We ran PBEsol on CsHgScCl6 [P312] (remark: doubtful) and found that its hole mass (harmonic mean over directions) is 4.277 m_e.
We ran PBEsol+D3 on ZnCdSi2As4 [I-4] and found that its hole mass (harmonic mean over directions) is 0.176 m_e, its shear modulus (Hill average) is 36.56 GPa, its Young's modulus (Hill average) is 95.24 GPa, its elastic constant C11 is 117.6 GPa and its elastic constant C12 is 64.88 GPa.
We ran HSE06 on MnBr2 [P4/nbm] and found that its hole mass (harmonic mean over directions) is 1.172 m_e.
When CaPAsO6 [P312] (with the lattice vectors of CaSbAsO6) is calculated with HSE06 (remark: doubtful), the hole mass (harmonic mean over directions) is 4.722 m_e.
When Ca3Al3Si2TaO14 [P321] is calculated with r2SCAN (remark: doubtful), the hole mass (harmonic mean over directions) is 3.038 m_e.
When PbZrP2O8 [C2/m] is calculated with r2SCAN (remark: doubtful), the hole mass (harmonic mean over directions) is 1.430 m_e.
When NaHg2GaS4 [I-42m] (+2.25% biaxial strain in the (001) plane) is calculated with SOGGA, the hole mass (harmonic mean over directions) is 0.299 m_e, the energy relative to the unstrained cell is 2.653 meV/atom and the mean in-plane stress, positive in tension is 0.797 GPa.
We ran HSE06 on Mg2LaTaO6 [R-3] (remark: doubtful) and found that its hole mass (harmonic mean over directions) is 2.538 m_e.
We ran PBEsol on LuAlH6 [R-3m] (pressure: 2 GPa) (remark: doubtful) and found that its hole mass (harmonic mean over directions) is 0.363 m_e.
When C6H6O4 [P2_1] is calculated with EV93 (remark: doubtful), the hole mass (harmonic mean over directions) is 5.355 m_e.
When C14H8Fe2N6O4S4 [P-1] is calculated with r²SCAN+D3(BJ) (remark: doubtful), the hole mass (harmonic mean over directions) is 5.976 m_e.
We ran r²SCAN+D3(BJ) on K2AgAuO2 [C2/m] (remark: doubtful) and found that its hole mass (harmonic mean over directions) is 0.700 m_e.